Calculated properties

1. C in No. 227, Be$_\text{C}$-Mg$_\text{C}$ complex, charge -1, spin 1/2, about Cs symmetry, nucleus: C with 4 C at 1.50 to 1.55 Å, 1.5 Å from the atom with the most spin, mean of 2 alike: r2SCAN on HSE06 geometries net spin within the atom's Voronoi cell 0.004 electrons
2. rutile SnO$_2$, point defect Hg$_\text{Sn}$, charge -1, spin 1/2, about C2h symmetry, nucleus: Sn with 6 O at 1.97 to 2.08 Å, 3.22 Å from the atom with the most spin, mean of 2 alike: DD-PBE0 on HSE06 geometries net spin within the atom's Voronoi cell -0.001 electrons